{"compound": "cubic zirconium monogermanide (ZrGe)", "space_group": "Fm-3m", "method": "PET-OMAD-S (machine-learned potential)", "bulk modulus [GPa]": 115}
{"compound": "tetragonal SrCa2CuN", "space_group": "P4/mmm", "method": "r²SCAN", "density of states within about 0.2 eV of the Fermi level [states/eV per atom]": 0.561, "Drude plasma energy (mean over directions) [eV]": 3.344, "Drude plasma energy (in the basal plane) [eV]": 3.303, "Drude plasma energy (along c) [eV]": 3.425, "resistivity times mean free path, ρλ (mean over directions) [10⁻¹⁶ Ω m²]": 21.33, "resistivity times mean free path, ρλ (in the basal plane) [10⁻¹⁶ Ω m²]": 21.97}
{"compound": "B2 iron monosilicide", "system": "at 6 GPa", "method": "TM", "density of states within about 0.2 eV of the Fermi level [states/eV per atom]": 0.319, "mean Fermi velocity [10⁵ m/s]": 1.772}
{"compound": "cubic Ta2WIr", "space_group": "Fm-3m", "method": "HSE06", "volume [Å³/atom]": 16.3}
{"compound": "SnGe12Si3", "space_group": "P3m1", "method": "LDA", "volume [Å³/atom]": 22.4}
{"compound": "cubic indium monophosphide (InP)", "space_group": "Fm-3m", "system": "lattice parameters set to ScP values", "method": "MS2", "density of states within about 0.2 eV of the Fermi level [states/eV per atom]": 0.445, "mean Fermi velocity [10⁵ m/s]": 7.481}
{"compound": "triclinic Sb2SnSe5", "space_group": "P1", "system": "-1.6% biaxial strain parallel to (001)", "method": "r²SCAN+D3(BJ)", "volume [Å³/atom]": 32.7}
{"compound": "Ba4SeS2Te", "space_group": "Pmmm", "system": "+1.5% uniaxial strain along [001]", "method": "r²SCAN+D3(BJ)-ATM", "energy relative to the unstrained cell [meV/atom]": 1.259, "uniaxial stress, positive in tension [GPa]": 0.741}
{"compound": "Ca3Ag2Al", "space_group": "Cmmm", "method": "PET-MAD-S 1.6 (machine-learned potential)", "remark": "without LO-TO splitting", "highest zone-center phonon [cm-1]": 240}
{"compound": "orthorhombic ScAl3N4", "space_group": "Amm2", "system": "at 20 GPa", "method": "PET-MAD-S 1.6 (machine-learned potential)", "volume [Å³/atom]": 10.4}
{"compound": "triclinic KAgCaSeS", "space_group": "P-1", "method": "SOGGA", "calculated smallest direct gap [eV]": 2.489}
{"compound": "monoclinic ScHfTi2O4", "space_group": "P2/m", "method": "MS0", "volume [Å³/atom]": 10.6}
{"compound": "orthorhombic CaCdZn2S4", "space_group": "Amm2", "method": "MACE-MPA-0+D3(BJ) (machine-learned potential)", "remark": "without LO-TO splitting", "highest zone-center phonon [cm-1]": 317}
{"compound": "monoclinic Y2InSc3O6", "space_group": "C2/m", "method": "GGA-PBEsol", "density of states within about 0.4 eV of the Fermi level [states/eV per atom]": 0.348, "shear modulus (Hill average) [GPa]": 48.68, "Young's modulus (Hill average) [GPa]": 128.9, "highest zone-centre vibration of the computed cell [cm⁻¹]": 623.0, "energy of mixing from YScO2 and InScO2 in the R-3m structure [meV/atom]": 26.14, "Poisson's ratio (Hill average)": 0.324}
{"compound": "tetragonal Y3Au2Ga", "space_group": "P4/mmm", "system": "uniaxial strain ∥ [100]: +0.75%", "method": "MACE-MPA-0 (machine-learned potential)", "energy relative to the unstrained cell [meV/atom]": 0.309, "uniaxial stress, positive in tension [GPa]": 0.559}
{"compound": "triclinic CsRb3H4Se4", "space_group": "P1", "method": "DD-RSH-CAM", "calculated band gap [eV]": 5.21}